DFT results

a film of cubic ZnS (100) on SiO$_{2}$ (100) (I-42d), coincidence cell 3 was studied in r²SCAN+rVV10, where its minimum interfacial distance equals 1.81 Å.
Within r²SCAN+rVV10, a film of trigonal V$_{6}$C$_{5}$ (0001) on cubic CsH (111) is found to have a minimum interfacial distance of 3.44 Å and an interfacial dipole energy of 3.46 eV.
a film of pyrochlore Bi$_{2}$Ir$_{2}$O$_{7}$ (100) on tetragonal PtS (101) was studied in r²SCAN+rVV10, where its minimum interfacial distance equals 2.34 Å and its interfacial dipole energy equals -1.07 eV.
Within r²SCAN+rVV10, a film of hexagonal Hf (0001) on antifluorite Be$_{2}$C (111), coincidence cell 2 is found to have a minimum interfacial distance of 2.39 Å and an interfacial dipole energy of 2.02 eV.